Simulation summary

When the reaction Mo((CH3)3CN)2(N(CH3)2)2* → Mo(CH3C(CH2)(CH3)N)((CH3)3CN)(N(CH3)2)2* + H* on Mo(110) precovered with 14.3 Zn per nm² (1.75 nm² cell) is calculated with harmonic transition-state theory on rev-vdW-DF2 (remark: this method missed its lab check on clean surfaces' barriers; may be too fast, as any rise to the separated fragments isn't counted), the log10 of the rate constant of the forward reaction in s⁻¹ at 200 °C is -4.9, the log10 of the rate constant of the forward reaction in s⁻¹ at 300 °C is -1.8, the log10 of the rate constant of the forward reaction in s⁻¹ at 400 °C is 0.3 and the log₁₀ of the surface reaction probability per collision from the gas phase at 300 °C is -14.5.
When the reaction CH2CH(C)C(CCH)CHC* → CH2CHC(CCH)CHC* + C* on Ru(10-15) is calculated with harmonic transition-state theory on r2SCAN+rVV10//rev-vdW-DF2 (remark: the same calculation in rev-vdW-DF2 missed its lab check on barriers), the log10 of the rate constant of the forward reaction in s⁻¹ at 200 °C is 6.7, the log10 of the rate constant of the forward reaction in s⁻¹ at 300 °C is 7.9, the log10 of the rate constant of the forward reaction in s⁻¹ at 400 °C is 8.8 and the log10 of the site-normalized backward rate constant in s⁻¹ at unit coverages, 300 °C is -2.6.